DFT results

| Formula | Case | Method | Remark | Longest silicon-hydrogen bond length in the adsorbate [Å] | Si–Si bond length in the adsorbate [Å] |
|---|---|---|---|---|---|
| Si3H8 adsorbed on Si-terminated IrSi(011) (axes b < a < c) precovered with 2.5 CH2CHCH2 per nm² | slab cell with a surface area of 1.57 nm² | rev-vdW-DF2 | it may split as it lands | 1.50 | 2.35 |